Simulation summary

With r2SCAN+rVV10, we obtain for the reaction N-H* + Hf(MeCp)2Me(OMe) → N-Hf(MeCp)2(OMe)* + CH4 (Hf(MeCp)2Me(OMe) = methoxo(methyl)bis(methylcyclopentadienyl)hafnium) at a full inhibitor layer of acetic acid (bound by AcOH + NH2* → C2H3O2* + NH3; 4.3 per nm²), less one molecule per cell, on a-Si₃N₄ with 4.3 NH₂/nm² and 4.3 NH/nm² (1.16 nm² supercell) (remark: a spectator ligand has slipped on or left its metal; one patch of a glass that a learned potential made; the slab has a lower form) a Bader charge of the reacting N atom at the transition state of -2.12 e, a Bader charge of the reacting H atom at the transition state of 0.37 e, a Bader charge of the reacting Hf atom at the transition state of 2.37 e and a Bader charge of the reacting C atom at the transition state of -0.47 e.